GGA-PBEsol predicts that a neutral O interstitial in LiIrBi2O6 in R3 (30-atom cell, from the pure elements) has a formation energy E_f of 0.88 eV.

SG4 predicts that a neutral Pt vacancy (site 2 of 2) in YRh2Pt in C2/m (36-atom cell, from the pure elements) (remark: doubtful: it includes the strain energy of another functional's geometry) has a formation energy E_f of 2.29 eV.

r²SCAN gives the neutral point defect V_Si (3-fold site) in CaLa2Cu4Si4 in Immm, #71 (33-site supercell, all Δμ = 0 relative to the elemental phases) a formation energy E_f of 2.30 eV.

GGA-PBEsol gives a neutral Ag vacancy (next to 6 Ag and 6 Al) in Ag4Al3 in Immm (35-atom cell, Ag-rich) a formation energy E_f of 0.91 eV.

PET-OMat-S (machine-learned potential) predicts that the neutral point defect La_i in La2NiAg in P2_1/m, #11 (32-site supercell, all Δμ = 0 relative to the elemental phases) has a formation energy E_f of 1.55 eV.

r²SCAN predicts that the neutral point defect V_Ge in La2Fe2GeSi in P4mm, #99 (24-site supercell, all Δμ = 0 relative to the elemental phases) has a formation energy E_f of 3.94 eV.

r²SCAN gives the neutral point defect V_O (next to 2 Na and 2 Zn) in KNaZn3O4 in Cm, #8 (27-site supercell, all Δμ = 0 relative to the elemental phases) a formation energy E_f of 4.43 eV.

PET-OMAD-S (machine-learned potential) predicts that the neutral point defect V_Ge (next to 3 Si and 1 Sn) in Sn2Si2CGe3 in Cmm2, #35 (32-site supercell, all Δμ = 0 relative to the elemental phases) has a formation energy E_f of 2.34 eV.